First-principles data

## ordered Hf0.6Zr0.4C(010) (#71), thickness t = 9.3 Å
DFT-PBEsol results
E_vac − E_F: 4.0 eV

## Cs6OCl4 (R-3c)
HSE06@PBE results
calculated band gap: 3.7 eV

## ordered GaTe0.25Se0.25S0.5, neutral gallium-on-tellurium antisite defect in a sheet, 32-atom simulation cell
DFT (r2SCAN) results
remark: doubtful
E_vac − E_F: 5.3 eV

## ordered In0.5Ga0.5Sb (#160), tellurium substituting for antimony (next to 4 In), with 25% tellurium
PBE+D3(BJ) results
remark: doubtful
electronic density of states near the Fermi level (within about 0.4 eV): 0.341 states/eV per atom

## MgAu2SiS4 (#31), isolated sheet, thickness of 2 layers
HSE06@PBE results
remark: doubtful: the step to a band edge, which was taken from another method's bands, may not hold here
E_vac − E_CBM: 3.2 eV

## ordered Hf0.25Ti0.75O2 (#10)
PBEsol0 results
calculated widest DOS gap near the Fermi level E_F: 4.215 eV
calculated E_gap (HOMO-LUMO): 4.215 eV

## TiTa3NbC5 (R3m)
DFT (r2SCAN) results
electronic density of states near the Fermi level (within about 0.4 eV): 0.294 states/eV per atom

## CuPt (P4/mmm), (110) surface, 5.9 Å film
DFT-PBE results
mean nearest-neighbour (NN) spacing: 2.644 Å
vertical distance between the film's topmost and bottommost nuclei: 3.888 Å
separation of the closest pair of atoms: 2.627 Å